Within DD-PBE0 on HSE06 geometries, the Sc_Ga–As_N pair in wurtzite gallium nitride (charge +2, spin 1, about Cs symmetry, nucleus: Ga with 4 N at 1.95 to 1.96 Å, 3.51 Å from the atom with the most spin) (remark: the isotropic part lacks core polarization) is found to have a ⁶⁹Ga isotropic hyperfine coupling of -13.3 MHz and a ⁶⁹Ga anisotropic hyperfine parameter b (A∥ = a + 2b) of -0.43 MHz.